Calculated properties

Crystal & Space group & Case & Theory & Remark & Result & experiment \\
\hline
B8 aluminum arsenide & - & Hf$_{\mathrm{Al}}$, 1 of 18 replaced & PET-OMat-S (machine-learned potential) & - & substitution energy -1.37 eV & - \\
Au$_{3}$Sb$_{2}$(010) surface & Ibam & film 22.7 angstroms in thickness & SCAN+rVV10 & - & mean density of states in a window of roughly ±0.2 eV centred on E$_{F}$ 0.426 states/eV per atom & - \\
Ga6AlN3P4 & R3m & neutral N-on-P antisite (site 2 of 4), 56-atom cell, from the pure elements & r2SCAN & - & formation energy 0.00 eV & - \\
VCo$_{3}$Ga$_{2}$(110) surface & P4/mmm & film 3.8 angstroms in thickness & r2SCAN & doubtful & net spin moment 0.50 μB per atom & - \\
Sn$_{3}$GeS$_{2}$Se$_{6}$ & P3m1 & neutral Ge$_{\mathrm{S}}$ (site 1 of 2), 36-atom cell, μ$_{i}$ = μ$_{i}$(pure element) & rev-vdW-DF2 & - & formation energy 1.82 eV & - \\
Sr$_{2}$PtI(010) surface & P2$_{1}$/m & film 8.9 angstroms in thickness & PBEsol & - & mean density of states in a window of roughly ±0.2 eV centred on E$_{F}$ 0.458 states/eV per atom & - \\
Mg$_{3}$CdB$_{8}$ & P6/mmm & - & LAK & doubtful: it includes the strain energy of another functional's geometry & E$_{f}$ 0.04 eV/atom & - \\
NiAgCu2In8 & C222 & Cd substituting for Cu (next to 8 In and 2 Ni), 1 in 6 & MACE-MPA-0 (machine-learned potential) & - & substitution energy 0.44 eV & - \\
kotulskite (palladium monotelluride) & P6$_{3}$/mmc & - & LDA & - & mean density of states in a window of roughly ±0.4 eV centred on E$_{F}$ 0.510 states/eV per atom & - \\
hexagonal lanthana & - & - & LDA & - & theoretical bandgap energy 3.73 eV & band gap = 6.0 eV \\
Na$_{2}$YTlBr$_{6}$ & R3 & Co$_{\mathrm{Tl}}$, 1 of 4 replaced & PBEsol & doubtful & theoretical largest eigenvalue gap in the neighborhood of the Fermi level 1.365 eV & - \\
Sr$_{2}$Zn$_{4}$Ga$_{3}$Ge & C222 & neutral v$_{\mathrm{Zn}}$ (site 2 of 3), 30-atom cell, μ$_{i}$ = μ$_{i}$(pure element) & HSE06 & doubtful: it includes the strain energy of another functional's geometry & formation energy 1.35 eV & - \\
In5GaP5As & P3m1 & Ge substituting for P (site 4 of 5), 1 in 20 & optPBE-vdW & doubtful: the moment doesn't fit the electron count, so bands are partly filled on this k-mesh & theoretical energy separation between the highest filled and lowest empty states 0.000 eV & - \\
In$_{3}$Al$_{3}$As$_{2}$Sb$_{4}$ & Cm & neutral v$_{\mathrm{Al}}$ (next to 2 As and 2 Sb), supercell of 36 atoms & r2SCAN & - & mean radial displacement of the defect's first coordination shell (positive outward) -0.149 Å; maximum displacement of a host atom from its unrelaxed position 0.590 Å & - \\
SrPdAs(11$\bar{2}$0) surface & P6$_{3}$/mmc & film 8.5 angstroms in thickness & PBEsol & - & workfunction 3.77 eV & - \\
FeInGaO$_{4}$ & Imma & - & r2SCAN & - & mean density of states in a window of roughly ±0.4 eV centred on E$_{F}$ 0.118 states/eV per atom; degree of spin polarisation around E$_{F}$ -87.69 %; maximum local spin moment 3.593 Bohr magnetons & - \\
MgCd3S3Se & Cm & (010) surface, 6.2 Å film & r2SCAN+rVV10 & doubtful: it includes the strain energy of another functional's geometry & specific surface energy 0.61 J/m^2 & - \\
SiSn & I2$_{1}$3 & - & PBEsol & - & E$_{f}$ 0.27 eV/atom & - \\
Ti2MoWAg6Al6 & Fmmm, No. 69 & - & PET-OMAD-S (machine-learned potential) & - & bulk elastic modulus 128 GPa & - \\
TiNiCu2 & P4/nmm & - & HSE06 & - & mean density of states in a window of roughly ±0.2 eV centred on E$_{F}$ 0.339 states/eV per atom & - \\
HfFePtAl & F$\bar{4}$3m & - & PBEsol & - & θ$_{D}$ from the mean sound velocity 304.1 K & - \\
Ca$_{2}$Rh(111) surface & Fm$\bar{3}$m & film 11.8 angstroms in thickness & PBEsol & - & theoretical bandgap energy 0.00 eV & - \\
NiVO4 & C2/m & (001) surface, 6.0 Å film & HSE06 & - & ionization potential (IP) 8.29 eV & - \\
TaMo$_{3}$Se$_{7}$Te & P1 & P$_{\mathrm{Se}}$ (site 1 of 7), 1 of 14 replaced & r2SCAN+D3(BJ)-ATM+SOC & - & mean density of states in a window of roughly ±0.4 eV centred on E$_{F}$ 0.370 states/eV per atom & - \\